First-principles data

We ran HSE06 on r²SCAN geometries on an O atom (bonded to 1 In and 2 Ga; 2.64 Å from the defect) at interstitial H (charge -1; as H on metal; nearest metals Zn at 1.6 Å, Zn at 1.7 Å, Ga at 2.5 Å, Ga at 2.8 Å and In at 3.5 Å) in amorphous InGaZnO4 (remark: such values missed their lab check; a learned potential made the glass; usually not the lowest form at this charge; includes a lasting rearrangement of the glass) and found that its ¹⁷O quadrupole coupling constant (C_Q) is 6.01 MHz.